Compound & Case & Functional & Remark & Initial-state chemical shift of the Ga 2p binding energy with respect to the defect-free host, averaged over 2 atoms located 2.9 Å from the center of the defect [eV] & Initial-state chemical shift of the Ga 2p binding energy with respect to the defect-free host, averaged over 2 atoms located 3.3 Å from the center of the defect [eV] & Initial-state ΔBE(Ga 2p) vs. defect-free crystal (single atom at r = 3.6 Å from defect center) [eV] \\
\hline
monoclinic gallium(III) oxide & nearest-neighbor Be_Ga–Sn_Ga pair, q = 0, 4-fold and 6-fold coordinated Ga sites, host Ga–O bond lengths 1.84–1.87 Å and 1.94–2.08 Å, respectively & DFT (r2SCAN) & such values missed their lab check, which had only other elements & 0.06 & -0.15 & 0.18 \\